DFT results

Task: estimate the DFT-r2SCAN result for the 99Ru nuclear gamma resonance (NGR) spectrum of Nb1 Ru3 Ta4 [#123].
Answer: site-averaged isomer shift δ_IS (rel. to Ru metal) -0.02 mm/s

Q: What does DFT-r2SCAN give for the 99Ru nuclear gamma resonance (NGR) spectrum of Cr1 Ru5 Ta6 [#65]?
A: The site-averaged isomer shift δ_IS (rel. to Ru metal) is 0.00 mm/s.

Task: estimate the DFT-r2SCAN result for the 99Ru nuclear gamma resonance (NGR) spectrum of Ru6 Si5 V1 [#65].
Answer: site-averaged isomer shift δ_IS (rel. to Ru metal) -0.40 mm/s

Q: What does DFT-r2SCAN give for the 99Ru nuclear gamma resonance (NGR) spectrum of Ir1 Ru5 Tc2 [#38]?
A: The site-averaged isomer shift δ_IS (rel. to Ru metal) is 0.02 mm/s.